Calculated properties

Formula & Space group & System & Method & Remark & Result \\
\hline
Ge3Si & R-3m & - & r2SCAN meta-GGA & - & lowest zone-center optical phonon frequency (negative if imaginary) 58.92 1/cm; average lattice thermal conductivity at 300 K 45.54 W/(m·K); κL perpendicular to c at 300 K 51.38 W/(m·K); c-axis phonon thermal conductivity κph at T = 300 K 33.88 W/(m·K); orientation-averaged phonon thermal conductivity at 300 K for isotopically pure material 51.71 W/(m·K) \\
BN & No. 42 & (010)-plane biaxial strain: +2% & rev-vdW-DF2 & - & mean in-plane normal stress in the tension-positive convention 19.55 GPa \\
NiAs-type ScTe & - & (11-20)-plane biaxial strain: -1% & HSE06 hybrid DFT & - & average DOS within approximately ±0.2 eV of the Fermi level 0.509 states/eV per atom; strain-induced change in total energy 1.891 meV atom⁻¹; mean in-plane normal stress in the tension-positive convention -1.262 GPa \\
TaW7 & P4/mmm & - & GGA-PBEsol & without LO-TO splitting & top zone-centre optical mode 222 1/cm \\